Simulation summary

HSE06 hybrid DFT gives a neutral Mg-site vacancy (next to 10 Mg and 2 Nb) in hexagonal Mg14NbBi (P-6m2, No. 187) (vs. pure elements, 48 atoms/cell) (remark: doubtful: it includes the strain energy of another functional's geometry) a formation energy of 1.34 eV.